* ScCo₆Ge₆(0001) [P6/mmm]: RPBE hydrogen adsorption energy calculated with the RPBE functional -0.39 eV, DFT-RPBE CH₃ adsorption energy 0.70 eV, relative adsorption energy Ead(H) − Ead(CH₃) at the RPBE level -1.09 eV
* LiMgNiZn₃(101̄1) [R3m]: RPBE hydrogen adsorption energy calculated with the RPBE functional -0.08 eV
* Ni13Cu2Ge5 [P4/m], (311) surface, slab: large: RPBE hydrogen adsorption energy calculated with the RPBE functional -0.76 eV, chlorine adsorption energy calculated with the RPBE functional -1.14 eV, difference in energy of adsorption (H minus Cl) at the GGA-RPBE level 0.38 eV
* ScMgPt₂(110) [Fm3̄m]: RPBE hydrogen adsorption energy calculated with the RPBE functional -0.28 eV, DFT-RPBE CO adsorption energy -0.87 eV, relative adsorption energy Ead(H) − Ead(CO) at the RPBE level 0.58 eV
* Mn2C [Pbcn], (111) surface, slab: large: RPBE hydrogen adsorption energy calculated with the RPBE functional -0.41 eV
* Zr₃Ru₄Bi(110) [Im3̄m], slab: large: RPBE hydrogen adsorption energy calculated with the RPBE functional -0.87 eV, nitrogen adsorption energy calculated with the RPBE functional -1.19 eV, difference in energy of adsorption (H minus N) at the GGA-RPBE level 0.32 eV
* Rh₂As(110) [Fm3̄m]: RPBE hydrogen adsorption energy calculated with the RPBE functional -0.31 eV
* TiFeSi(131) [P6̄2m], slab: large: RPBE hydrogen adsorption energy calculated with the RPBE functional -0.93 eV
* Pd₆AsS(101) [C2]: RPBE hydrogen adsorption energy calculated with the RPBE functional -0.09 eV
* Sc₂Mg₃Sn₃(101̄2) [P6₃/mcm], slab: large: RPBE hydrogen adsorption energy calculated with the RPBE functional -0.15 eV
* Ni₃Be₂(001) [P4/mmm]: RPBE hydrogen adsorption energy calculated with the RPBE functional -0.46 eV, DFT-RPBE OH adsorption energy -0.16 eV, relative adsorption energy Ead(H) − Ead(OH) at the RPBE level -0.30 eV
* TiPd2CuIn2 [P-3m1], (11-20) surface: RPBE hydrogen adsorption energy calculated with the RPBE functional -0.28 eV
* AgCoSbTe3 [P21], (010) surface, slab: large: RPBE hydrogen adsorption energy calculated with the RPBE functional 0.05 eV, chlorine adsorption energy calculated with the RPBE functional -0.42 eV, difference in energy of adsorption (H minus Cl) at the GGA-RPBE level 0.47 eV
* Zr₂In₅Te₂(001) [I4/mmm], slab: large: RPBE hydrogen adsorption energy calculated with the RPBE functional 0.41 eV, DFT-RPBE CO adsorption energy -0.62 eV, relative adsorption energy Ead(H) − Ead(CO) at the RPBE level 1.03 eV
* Ni8Cu6Sb5 [I-4], (132) surface, slab: large: RPBE hydrogen adsorption energy calculated with the RPBE functional -0.53 eV, DFT-RPBE CH₃ adsorption energy 0.93 eV, relative adsorption energy Ead(H) − Ead(CH₃) at the RPBE level -1.46 eV
* MnAg₃In₂(010) [Pm], slab: large: RPBE (remark: relaxed again to a volume 12% larger than its try's) hydrogen adsorption energy calculated with the RPBE functional 0.24 eV, DFT-RPBE CO adsorption energy -0.69 eV, relative adsorption energy Ead(H) − Ead(CO) at the RPBE level 0.94 eV
* Nb₃N₂(001) [I4/mmm], slab: large: RPBE hydrogen adsorption energy calculated with the RPBE functional 0.23 eV, DFT-RPBE CO adsorption energy -0.63 eV, relative adsorption energy Ead(H) − Ead(CO) at the RPBE level 0.86 eV
* YbPtInGa(010) [Cmc2₁]: RPBE hydrogen adsorption energy calculated with the RPBE functional -0.09 eV
* Ba₅Ta₄O₁₄(001) [C2/m]: RPBE hydrogen adsorption energy calculated with the RPBE functional -0.39 eV
* Ir6ZnAl5 [Cmmm], (010) surface: RPBE hydrogen adsorption energy calculated with the RPBE functional -0.52 eV, DFT-RPBE OH adsorption energy -0.06 eV, relative adsorption energy Ead(H) − Ead(OH) at the RPBE level -0.45 eV
* In4Hf9N6 [P-3m1], (0001) surface: RPBE hydrogen adsorption energy calculated with the RPBE functional 0.33 eV
* TiTa₆MoP₈(001) [Cmm2]: RPBE hydrogen adsorption energy calculated with the RPBE functional -0.63 eV
* Zr3Si2As4 [Pmm2], (001) surface, slab: large: RPBE hydrogen adsorption energy calculated with the RPBE functional -0.25 eV
* Ni2RuWRe2O12 [Cmmm], (010) surface: RPBE hydrogen adsorption energy calculated with the RPBE functional -0.60 eV, DFT-RPBE OH adsorption energy 0.11 eV, relative adsorption energy Ead(H) − Ead(OH) at the RPBE level -0.71 eV